Relaxed structures from a DFT study of these cases:
- H in place of one Si atom in the top plane of the Ru/Si-terminated CsCl-type RuSi(110) surface; H sits at the side of the vacancy
- H in place of one Si atom 2.1 Å below the Ru/Si-terminated CsCl-type RuSi(110) surface; H sits at the side of the vacancy
- H in place of one Si atom 4.2 Å below the Ru/Si-terminated CsCl-type RuSi(110) surface; H sits at the side of the vacancy

They can include metastable forms, forms that only their symmetry keeps from distorting, and reference structures, such as a clean host or a free molecule. Many lattices were held, and may come from another functional. Learned potentials proposed many of the starting structures, and made any amorphous part.

A slab (1 H, 36 Ru and 35 Si atoms), relaxed in rev-vdW-DF2 with the first 24 atoms held:
72
Lattice="8.7915 0 0 -2.9305 8.2887 0 0 0 23.9" pbc="T T F"
Ru 4.396 0 5.5
Si 1.954 0.691 5.5
Ru -0.488 1.381 5.5
Si 5.861 2.072 5.5
Ru 3.419 2.763 5.5
Si 0.977 3.454 5.5
Ru -1.465 4.144 5.5
Si 4.884 4.835 5.5
Ru 2.442 5.526 5.5
Si 0 6.216 5.5
Ru -2.442 6.907 5.5
Si 3.907 7.598 5.5
Si 0 0 7.572
Ru 6.349 0.691 7.572
Si 3.907 1.381 7.572
Ru 1.465 2.072 7.572
Si -0.977 2.763 7.572
Ru 5.373 3.454 7.572
Si 2.93 4.144 7.572
Ru 0.488 4.835 7.572
Si -1.954 5.526 7.572
Ru 4.396 6.216 7.572
Si 1.954 6.907 7.572
Ru -0.489 7.598 7.572
Ru 4.396 0 9.622
Si 1.955 0.691 9.645
Ru -0.481 1.383 9.629
Si 5.866 2.072 9.648
Ru 3.424 2.765 9.624
Si 0.975 3.452 9.646
Ru 7.321 4.142 9.62
Si 4.887 4.838 9.648
Ru 2.441 5.527 9.622
Si -0.006 6.216 9.645
Ru 6.343 6.907 9.623
Si 3.907 7.597 9.647
Ru 6.352 0.687 11.683
Si 3.91 1.383 11.72
Ru 1.486 2.075 11.696
Si -0.97 2.752 11.747
Ru 5.38 3.458 11.693
Si 2.933 4.146 11.715
Ru 0.477 4.83 11.674
Si 6.832 5.538 11.748
Ru 4.387 6.218 11.693
Si 1.953 6.905 11.722
Ru -0.496 7.599 11.679
Si -2.931 8.287 11.718
Ru -0.485 1.398 13.707
Ru 3.444 2.773 13.724
Ru -1.456 4.147 13.731
Ru 2.415 5.516 13.692
Ru 6.351 6.888 13.715
Ru 1.456 8.287 13.684
Si 5.862 2.08 13.829
Si 0.98 3.455 13.818
Si 4.884 4.821 13.829
Si -0.004 6.216 13.816
Si 1.927 0.675 13.858
Si 3.945 7.609 13.873
Ru 6.259 0.683 15.741
Ru 4.293 6.137 15.74
Ru 1.545 2.105 15.776
Ru 5.436 3.477 15.781
Ru 0.49 4.828 15.756
Ru -0.417 7.62 15.778
Si 3.97 1.429 15.909
Si -0.932 2.669 15.874
Si 2.955 4.117 15.937
Si -1.975 5.632 15.878
Si 1.92 6.899 15.88
H 1.292 0.465 16.498

A slab (1 H, 36 Ru and 35 Si atoms), relaxed in rev-vdW-DF2 with the first 24 atoms held:
72
Lattice="8.7915 0 0 -2.9305 8.2887 0 0 0 23.9" pbc="T T F"
Ru 4.396 0 5.5
Si 1.954 0.691 5.5
Ru -0.488 1.381 5.5
Si 5.861 2.072 5.5
Ru 3.419 2.763 5.5
Si 0.977 3.454 5.5
Ru -1.465 4.144 5.5
Si 4.884 4.835 5.5
Ru 2.442 5.526 5.5
Si 0 6.216 5.5
Ru -2.442 6.907 5.5
Si 3.907 7.598 5.5
Si 0 0 7.572
Ru 6.349 0.691 7.572
Si 3.907 1.381 7.572
Ru 1.465 2.072 7.572
Si -0.977 2.763 7.572
Ru 5.373 3.454 7.572
Si 2.93 4.144 7.572
Ru 0.488 4.835 7.572
Si -1.954 5.526 7.572
Ru 4.396 6.216 7.572
Si 1.954 6.907 7.572
Ru -0.489 7.598 7.572
Si 1.956 0.69 9.647
Ru -0.477 1.383 9.63
Si 5.867 2.071 9.645
Ru 3.415 2.757 9.621
Si 0.976 3.45 9.65
Ru -1.462 4.145 9.611
Si 4.888 4.835 9.647
Ru 2.448 5.525 9.621
Si -0.005 6.214 9.646
Ru 6.335 6.904 9.626
Ru 1.467 8.286 9.619
Si 3.905 7.595 9.65
Si 0.001 -0.001 11.714
Ru 6.359 0.682 11.681
Si 3.915 1.386 11.717
Ru 1.485 2.072 11.711
Si 7.814 2.754 11.742
Ru 5.382 3.454 11.66
Si 2.936 4.14 11.715
Ru 0.486 4.828 11.668
Ru 4.377 6.21 11.712
Si 1.946 6.898 11.724
Ru -0.5 7.596 11.673
Si -1.96 5.546 11.751
Ru -0.496 1.41 13.716
Ru 3.485 2.783 13.723
Ru 7.315 4.167 13.69
Ru 2.384 5.502 13.719
Ru -2.443 6.916 13.723
Ru 1.453 8.283 13.667
Si 5.869 2.075 13.838
Si 0.97 3.47 13.813
Si 4.896 4.815 13.835
Si -0.011 6.222 13.84
Si 1.934 0.677 13.886
Si 3.938 7.609 13.861
Ru 6.23 0.646 15.749
Ru 4.296 6.139 15.733
Ru 1.557 2.148 15.753
Ru 5.508 3.469 15.799
Ru 0.393 4.789 15.77
Ru -0.39 7.621 15.774
Si 3.953 1.441 15.916
Si -0.878 2.536 15.923
Si 2.975 4.116 15.917
Si -1.99 5.658 15.866
Si 1.89 6.832 15.878
H 0.531 1.609 16.992

A slab (1 H, 36 Ru and 35 Si atoms), relaxed in rev-vdW-DF2 with the first 24 atoms held:
72
Lattice="8.7915 0 0 -2.9305 8.2887 0 0 0 23.9" pbc="T T F"
Ru 4.396 0 5.5
Si 1.954 0.691 5.5
Ru -0.488 1.381 5.5
Si 5.861 2.072 5.5
Ru 3.419 2.763 5.5
Si 0.977 3.454 5.5
Ru -1.465 4.144 5.5
Si 4.884 4.835 5.5
Ru 2.442 5.526 5.5
Si 0 6.216 5.5
Ru -2.442 6.907 5.5
Si 3.907 7.598 5.5
Si 0 0 7.572
Ru 6.349 0.691 7.572
Si 3.907 1.381 7.572
Ru 1.465 2.072 7.572
Si -0.977 2.763 7.572
Ru 5.373 3.454 7.572
Si 2.93 4.144 7.572
Ru 0.488 4.835 7.572
Si -1.954 5.526 7.572
Ru 4.396 6.216 7.572
Si 1.954 6.907 7.572
Ru -0.489 7.598 7.572
Ru 4.391 0.003 9.616
Si 1.954 0.691 9.649
Ru -0.484 1.379 9.615
Ru 3.426 2.76 9.621
Ru -1.466 4.145 9.614
Si 4.884 4.835 9.645
Ru 2.444 5.525 9.614
Ru 6.343 6.911 9.62
Si 5.857 2.069 9.651
Si 0.983 3.441 9.667
Si -0.006 6.23 9.667
Si 3.911 7.601 9.651
Ru 6.349 0.691 11.656
Ru 1.462 2.099 11.667
Si -0.976 2.76 11.713
Ru 5.379 3.452 11.675
Si 2.937 4.15 11.713
Ru 0.488 4.837 11.672
Si 6.832 5.521 11.713
Ru 4.39 6.221 11.676
Si 1.953 6.911 11.713
Ru -0.486 7.574 11.667
Si 0.058 0.024 11.781
Si 3.85 1.358 11.781
Ru 8.238 1.384 13.727
Ru 3.477 2.817 13.732
Ru -1.437 4.153 13.699
Ru 2.414 5.517 13.699
Ru 6.292 6.853 13.732
Ru 1.531 8.286 13.728
Si 5.891 2.074 13.825
Si 1.005 3.382 13.789
Si 4.884 4.835 13.82
Si -0.028 6.289 13.789
Si 3.878 7.596 13.825
H 1.953 0.69 14.696
Ru 1.48 2.047 15.713
Ru 0.488 4.835 15.724
Ru -0.503 7.623 15.714
Ru 6.35 0.691 15.803
Si 3.919 1.399 15.838
Ru 5.431 3.473 15.772
Ru 4.337 6.197 15.773
Si 5.849 8.271 15.838
Si -0.946 2.749 15.889
Si 2.929 4.108 15.884
Si -1.953 5.563 15.884
Si 1.923 6.922 15.89

A slab (1 H, 36 Ru and 35 Si atoms), relaxed in rev-vdW-DF2 with the first 24 atoms held:
72
Lattice="8.7915 0 0 -2.9305 8.2887 0 0 0 23.9" pbc="T T F"
Ru 4.396 0 5.5
Si 1.954 0.691 5.5
Ru -0.488 1.381 5.5
Si 5.861 2.072 5.5
Ru 3.419 2.763 5.5
Si 0.977 3.454 5.5
Ru -1.465 4.144 5.5
Si 4.884 4.835 5.5
Ru 2.442 5.526 5.5
Si 0 6.216 5.5
Ru -2.442 6.907 5.5
Si 3.907 7.598 5.5
Si 0 0 7.572
Ru 6.349 0.691 7.572
Si 3.907 1.381 7.572
Ru 1.465 2.072 7.572
Si -0.977 2.763 7.572
Ru 5.373 3.454 7.572
Si 2.93 4.144 7.572
Ru 0.488 4.835 7.572
Si -1.954 5.526 7.572
Ru 4.396 6.216 7.572
Si 1.954 6.907 7.572
Ru -0.489 7.598 7.572
Ru 4.396 0 9.617
Si 1.951 0.694 9.641
Ru 8.298 1.386 9.608
Si 5.854 2.079 9.639
Ru 3.426 2.738 9.585
Ru -1.465 4.144 9.595
Ru 2.435 5.552 9.585
Si 0.007 6.21 9.639
Ru -2.437 6.902 9.608
Si 3.91 7.595 9.641
Si 1.039 3.478 9.712
Si 4.822 4.811 9.712
Si 0 0 11.697
Ru 6.332 0.687 11.667
Si 3.877 1.452 11.675
Ru 1.418 2.024 11.693
Si 7.79 2.767 11.697
Ru 5.433 3.449 11.695
Ru 0.428 4.84 11.694
Si -1.929 5.523 11.697
Ru 4.442 6.265 11.694
Si 1.984 6.838 11.675
Ru -0.47 7.602 11.667
H 2.94 4.149 12.683
Ru 4.395 0.002 13.678
Ru 8.264 1.374 13.71
Ru 3.413 2.761 13.671
Ru -1.464 4.146 13.749
Ru 2.446 5.531 13.671
Ru -2.403 6.918 13.71
Si 1.958 0.69 13.787
Si 5.85 2.07 13.794
Si 0.978 3.455 13.754
Si 4.887 4.836 13.754
Si 0.011 6.22 13.794
Si 3.904 7.601 13.786
Ru 6.328 0.684 15.739
Ru 1.439 2.072 15.711
Ru 5.35 3.457 15.727
Ru 0.513 4.832 15.728
Ru 4.424 6.218 15.71
Ru -0.467 7.604 15.738
Si 3.889 1.408 15.847
Si 1.974 6.881 15.847
Si 0.001 0.001 15.881
Si 7.798 2.769 15.884
Si 2.931 4.145 15.884
Si -1.936 5.52 15.885

A slab (1 H, 36 Ru and 35 Si atoms), relaxed in rev-vdW-DF2 with the first 24 atoms held:
72
Lattice="8.7915 0 0 -2.9305 8.2887 0 0 0 23.9" pbc="T T F"
Ru 4.396 0 5.5
Si 1.954 0.691 5.5
Ru -0.488 1.381 5.5
Si 5.861 2.072 5.5
Ru 3.419 2.763 5.5
Si 0.977 3.454 5.5
Ru -1.465 4.144 5.5
Si 4.884 4.835 5.5
Ru 2.442 5.526 5.5
Si 0 6.216 5.5
Ru -2.442 6.907 5.5
Si 3.907 7.598 5.5
Si 0 0 7.572
Ru 6.349 0.691 7.572
Si 3.907 1.381 7.572
Ru 1.465 2.072 7.572
Si -0.977 2.763 7.572
Ru 5.373 3.454 7.572
Si 2.93 4.144 7.572
Ru 0.488 4.835 7.572
Si -1.954 5.526 7.572
Ru 4.396 6.216 7.572
Si 1.954 6.907 7.572
Ru -0.489 7.598 7.572
Ru 4.39 0.004 9.623
Si 1.955 0.681 9.646
Ru -0.488 1.388 9.605
Si 5.854 2.072 9.642
Ru 3.425 2.735 9.585
Ru 7.323 4.144 9.612
Ru 2.438 5.556 9.577
Si 0.009 6.201 9.637
Ru -2.44 6.901 9.604
Si 3.913 7.586 9.64
Si 1.046 3.448 9.69
Si 4.823 4.802 9.714
Ru 6.345 0.688 11.661
Si 3.875 1.456 11.696
Ru 1.43 1.996 11.705
Si 7.791 2.751 11.703
Ru 5.415 3.435 11.706
Ru 0.503 4.793 11.658
Si -1.934 5.507 11.706
Ru 4.44 6.256 11.694
Si 1.991 6.871 11.671
Ru -0.478 7.556 11.675
Si 5.865 8.271 11.703
H 2.226 4.622 12.173
Ru 8.271 1.337 13.72
Ru -1.424 4.124 13.716
Si 4.846 4.782 13.735
Ru 2.465 5.459 13.665
Ru -2.409 6.875 13.729
Ru 1.486 8.23 13.661
Si 1.952 0.656 13.801
Si 5.864 2.05 13.798
Ru 3.428 2.682 13.769
Si 1.009 3.403 13.785
Si 0.019 6.187 13.797
Si 3.909 7.572 13.791
Ru 6.314 0.662 15.74
Ru 5.408 3.466 15.728
Ru 0.52 4.808 15.735
Ru 4.386 6.184 15.706
Ru -0.45 7.584 15.739
Si 3.892 1.411 15.844
Ru 1.411 2.028 15.75
Si 7.808 2.742 15.889
Si 2.94 4.098 15.889
Si -1.933 5.521 15.878
Si 1.964 6.871 15.852
Si 5.85 8.244 15.888
